compound & symmetry & case & functional & remark & result \\
\hline
cubic ZnSe(110)/cubic Ba2MgWO6(110) stack & - & - & r2SCAN+rVV10 with HSE06 band edges & - & valence offset (film less substrate) 2.03 eV; conduction offset (film less substrate) 0.0875 eV \\
a-Si0.7Al0.3O1.13N0.48 gate dielectric on 4H-SiC & - & - & r2SCAN with hybrid band edges & a learned potential made the glass; this method failed a lab check: barrier for electrons & electron barrier 2.12 eV \\
hexagonal MoC(11-20)/chalcopyrite AgAlTe2(101) interface & - & - & r2SCAN+rVV10 & this method failed a lab check: work of separation & work of separation 1.69 J/m² \\
NbW9 & P4/mmm, no. 123 & (215) facet & DFT-r2SCAN & - & surface energy 3.63 J/m² \\